First-principles data

transition-state theory on optB88-vdW//r2SCAN+rVV10 run on amorphous SiO2 film surface with an areal OH density of 4.1/nm², (cyclopentadienyl)tris(dimethylamido)hafnium adsorbed on a full inhibitor layer of butanoic acid (bound by nPrCOOH + OH* → C4H7O2* + H2O; 3.4 per nm²), cell footprint 1.45 nm², gas pressure set to 10 Pa (remark: not checked against measurements; one patch of a glass that a learned potential made; the slab has a lower form; with estimated vibrations) finished: log10 of the equilibrium fractional coverage by the intact molecule, ignoring reactions (250 °C) = -4.6